According to r²SCAN, Ta32N3 (P2/m) has an average Ta Bader charge of 0.17 e and an average N Bader charge of -1.86 e.

At the r²SCAN level, Cm4VO4Se4 (C2/m) shows a mean net atomic charge of curium from Bader analysis of 1.98 e, an average V Bader charge of 1.77 e, an average O Bader charge of -1.29 e and an average Se Bader charge of -1.13 e.

At the r²SCAN level, RhY2Si (Amm2) shows an average Y Bader charge of 1.60 e, an average Rh Bader charge of -1.89 e and an average Si Bader charge of -1.31 e.

According to r²SCAN, SrPa2N4 (Cmcm) has an average Sr Bader charge of 1.51 e, an average Pa Bader charge of 2.53 e and an average N Bader charge of -1.64 e.

At the r²SCAN level, Ti3NbSn2C2 (P3m1) shows an average Ti Bader charge of 1.50 e, an average Nb Bader charge of 1.23 e, an average Sn Bader charge of -0.82 e and an average C Bader charge of -2.04 e.

According to r²SCAN+U, ZnV2O4 (P1) has an average Zn Bader charge of 1.34 e, an average V Bader charge of 1.93 e and an average O Bader charge of -1.30 e.

At the r²SCAN+rVV10 level, GdTlNa2I6 (C2) shows an average Na Bader charge of 0.86 e, an average Tl Bader charge of 0.62 e, an average Gd Bader charge of 1.89 e and an average I Bader charge of -0.71 e.

At the r²SCAN level, Ti5KS8 (C2/m) shows an average K Bader charge of 0.85 e, an average Ti Bader charge of 1.70 e and an average S Bader charge of -1.17 e.

At the r²SCAN+rVV10 level, Ta2O5 (C2/m) shows an average Ta Bader charge of 3.07 e and an average O Bader charge of -1.23 e.

At the r²SCAN level, Ag2Au2Zn (C2/c) shows an average Ag Bader charge of 0.11 e, an average Au Bader charge of -0.39 e and an average Zn Bader charge of 0.56 e.

At the r²SCAN level, Mo4Zr2C3As3 (C2/c) shows an average Zr Bader charge of 1.80 e, an average Mo Bader charge of 1.07 e, an average C Bader charge of -1.66 e and an average As Bader charge of -0.97 e.

At the r²SCAN level, Mg2Sr6Ba (C2/m) shows an average Ba Bader charge of 0.82 e, an average Sr Bader charge of 0.53 e and an average Mg Bader charge of -2.00 e.

At the r²SCAN level, Mn8MoNb3 (P1) shows an average Nb Bader charge of 0.71 e, an average Mo Bader charge of -0.11 e and an average Mn Bader charge of -0.25 e.

According to r²SCAN+rVV10, SmTe3 (Cmcm) has an average Sm Bader charge of 1.70 e and an average Te Bader charge of -0.57 e.

At the r²SCAN+U+rVV10 level, NiKCs2Br6 (P-3m1) shows an average Cs Bader charge of 0.85 e, an average K Bader charge of 0.83 e, an average Ni Bader charge of 0.99 e and an average Br Bader charge of -0.59 e.

At the r²SCAN level, Ir6MnNb (P-6m2) shows an average Nb Bader charge of 1.63 e, an average Mn Bader charge of 1.03 e and an average Ir Bader charge of -0.44 e.

At the r²SCAN level, Zn6Sr (Pnma) shows an average Sr Bader charge of 1.29 e and an average Zn Bader charge of -0.22 e.

According to r²SCAN, Pt2Sr2Si (C2/c) has an average Sr Bader charge of 1.35 e, an average Pt Bader charge of -1.45 e and an average Si Bader charge of 0.21 e.

According to r²SCAN, Sr3Pd3In8 (Immm) has an average Sr Bader charge of 1.38 e, an average Pd Bader charge of -0.86 e and an average In Bader charge of -0.20 e.

At the r²SCAN level, Ba2MgPt4Zn3 (P-4m2) shows an average Ba Bader charge of 1.30 e, an average Mg Bader charge of 1.53 e, an average Pt Bader charge of -1.26 e and an average Zn Bader charge of 0.31 e.

According to r²SCAN+U, Cu3MnP4O16 (Pm) has an average Cu Bader charge of 1.47 e, an average Mn Bader charge of 2.08 e, an average P Bader charge of 3.86 e and an average O Bader charge of -1.37 e.

At the r²SCAN+rVV10 level, Ba2AsSe5 (Cm) shows an average Ba Bader charge of 1.47 e, an average As Bader charge of 0.41 e and an average Se Bader charge of -0.67 e.

At the r²SCAN+rVV10 level, C11H12F6 (P-1) shows an average C Bader charge of 0.31 e, an average H Bader charge of 0.06 e and an average F Bader charge of -0.68 e.

According to r²SCAN, ThLiNS (P4/nmm) has an average Li Bader charge of 0.87 e, an average Th Bader charge of 2.43 e, an average N Bader charge of -1.71 e and an average S Bader charge of -1.59 e.